Computed values

| Formula | Symmetry | System | Theory | Remark | Result |
|---|---|---|---|---|---|
| HfTi$_2$GeO$_8$ | Cmm2, no. 35 | - | DFT (PBEsol) | - | minimum optical phonon frequency ω$_{min}$ at the Γ point (imaginary modes negative) -109.9 cm⁻¹; relative permittivity ε$_r$ (electronic contribution, averaged over directions) 6.213; static refractive index n(0) averaged over directions 2.493 |
| D03 Fe$_3$Ge | - | -1.2% uniaxial strain parallel to [111] | hybrid DFT (HSE06) | - | minimum optical phonon frequency ω$_{min}$ at the Γ point (imaginary modes negative) 166.8 cm⁻¹ |
| BiTeF | P6$_3$mc, no. 186 | -2% isotropic strain within the (0001) plane | PET-MAD-S 1.6 (machine-learned potential) | - | minimum optical phonon frequency ω$_{min}$ at the Γ point (imaginary modes negative) 12.57 cm⁻¹ |
| Hf2TiZr6Ag3 | Cmmm | +3% biaxial strain in the (001) plane, other dimensions held | DFT (PBEsol) | - | minimum optical phonon frequency ω$_{min}$ at the Γ point (imaginary modes negative) 73.88 cm⁻¹ |
| α′-Ag$_3$In | - | +1% uniaxial strain parallel to [111] | HISS | doubtful: the k-mesh, or the interpolation on it, may be too coarse | minimum optical phonon frequency ω$_{min}$ at the Γ point (imaginary modes negative) 93.01 cm⁻¹ |
| HfSn$_4$S$_3$Se$_7$ | P3m1, no. 156 | - | r²SCAN+D3(BJ) | - | minimum optical phonon frequency ω$_{min}$ at the Γ point (imaginary modes negative) 12.48 cm⁻¹ |
| AgPbSeF | P4/nmm | -1.5% biaxial strain in the (001) plane | DFT (PBEsol) | - | minimum optical phonon frequency ω$_{min}$ at the Γ point (imaginary modes negative) 40.10 cm⁻¹; relative permittivity ε$_r$ (electronic contribution, averaged over directions) 10.45; static refractive index n(0) averaged over directions 3.232 |
| BeCd$_2$Zn$_5$Se$_8$ | R3m, no. 160 | - | DFT (PBEsol) | - | minimum optical phonon frequency ω$_{min}$ at the Γ point (imaginary modes negative) 21.83 cm⁻¹ |